With r2SCAN+rVV10//rev-vdW-DF2, we obtain for the reaction CH3CH2CH* → CH3CH2C* + H* on Ru(10-15) (remark: not checked against measurements) a ΔrE for separately adsorbed species of -0.73 eV. Calculations on the reaction SiH3OC(CH3)(CHC(CH3)(O))* → acac* + SiH3* on Mo(321) (acac: acetylacetonate) with RPBE//rev-vdW-DF2 (remark: not checked against measurements; a lower, chelated state may have been missed) yield a ΔrE for separately adsorbed species of -1.18 eV.